formula  system  theory  remark  shortest F_ads–Hf_surf bond distance [Å]  shortest O_ads–Hf_surf bond distance [Å]  shortest C_ads–O_surf bond distance [Å]  largest C-C bond length change, adsorbed minus free molecule [Å]  largest change in C-O bond length on adsorption [Å]  largest change in C-F bond length on adsorption [Å]
hexafluoroacetylacetone (enol) adsorbed on amorphous HfO2 with 6.7 OH per nm²  coverage 0.84 per nm², intact  r2SCAN+rVV10  one small patch, and a learned potential made the glass; at best metastable, as a reacted form is lower in r2SCAN+rVV10; a bond of the surface opens  2.46  2.17  1.39  0.131  0.124  0.057